Simulation summary

W2MoSi6 [C222] (+1% biaxial strain in the (001) plane, other dimensions held) was studied in DFT-PBEsol, where its nearest-neighbor distance averaged over all atoms equals 2.562 angstrom, its minimum first-shell distance around W equals 2.577 angstrom and its maximum distance from W to its first-shell neighbors equals 2.687 angstrom.
the cadmium cobalt germanide CdCo6Ge6 [P6/mmm] was studied in DFT-PBE, where its N(E) within ~0.4 eV of EF equals 0.628 states/eV per atom, its isotropic shear modulus μ (Hill approximation) equals 65.18 GPa, its Hill-averaged Young's modulus equals 171.7 GPa, its C11 equals 263.2 GPa, its C12 equals 96.59 GPa and its C13 equals 82.12 GPa.